HSE06 run on actinium oxybromide(101) surface (P4/nmm), 11.1-Å-thick slab finished: nearest-neighbor distance averaged over all atoms = 2.680 angstrom, height difference between the highest and lowest nuclei in the film = 10.03 angstrom, minimum interatomic distance = 2.280 angstrom
LDA run on nine-layer rhombohedral barium ruthenium trioxide, In(Ru) center (site 1 of 2), 1 out of 6 finished: DOS within ~0.4 eV of EF = 0.575 states/eV per atom
r2SCAN+SOC run on Mg4IrRhGe2(11-20) surface (P-6m2), 10.7-Å-thick slab finished: DOS within ~0.2 eV of EF = 0.428 states/eV per atom
HSE06 run on CsAgS3(100) surface (C2/c), 11.2-Å-thick slab finished: ionization potential = 5.3 eV
r2SCAN run on Hf3ZrPt4Pd8 (I4/mmm) finished: E_form = -1.0 eV/atom
r2SCAN run on PdTl2Cl6 (Fm-3m) finished: E_form = -0.9 eV/atom
r2SCAN run on BaCu2O4 (I41/a), Cl(O) center, 1 out of 16 finished: lattice constant a = 6.358 angstrom, unit-cell parameter c = 9.626 angstrom, average distance from the impurity site to the 2 nearest atoms = 2.200 angstrom, per-atom volume change ΔV/V0 = 4.155 %
r2SCAN+SOC run on V2IrC(11-20) surface (P63/mmc), 7.1-Å-thick slab (remark: doubtful: it includes the strain energy of another functional's geometry) finished: specific surface energy = 3.2 J m-2
PBEsol run on B11 TiAg (P4/nmm), Sn substituting for Ag, 1 in 16 finished: DOS within ~0.4 eV of EF = 0.606 states/eV per atom
HSE12s run on SnGe11 (Pm), Sb(Ge) center (site 1 of 11), 1 out of 44 (remark: doubtful) finished: DOS within ~0.4 eV of EF = 0.108 states/eV per atom
r2SCAN run on Sr2Ca3LaTe6 (C2/m), Ba(Sr) center, 1 out of 6 finished: substitution energy = 0.0 eV
OFR2 run on LaPd4B (P6/mmm), neutral Pd-on-La antisite (6-fold site), 36-atom cell, from the pure elements (remark: doubtful: it includes the strain energy of another functional's geometry) finished: formation energy E_f = 4.4 eV
PBEsol+D3 run on BiSbTe3 (R3m), sheet, 1 layer finished: theoretical direct gap Eg,dir = 0.989 eV
PBEsol run on Sr3In4Al2 (C2/m) finished: DOS within ~0.2 eV of EF = 0.420 states/eV per atom, Hill shear modulus = 26.89 GPa, Hill Young's modulus EH = 65.74 GPa, Hill-averaged Poisson ratio = 0.223, polycrystalline longitudinal sound velocity = 3.838 km s⁻¹, transverse wave speed cT in a polycrystalline solid = 2.293 km s⁻¹
DD-PBE0 run on Ag2TlBiCl6 (R3) finished: theoretical max. energy gap near EF = 4.723 eV, theoretical HOMO-LUMO gap = 4.723 eV
PBEsol run on Y2SiMoO8 (C2), neutral Mo(i) center, 24-atom cell, chemical potentials of the pure elements (remark: doubtful: it relaxed to a cell whose proportions differ from the given one's by over 8%) finished: formation energy E_f = 3.0 eV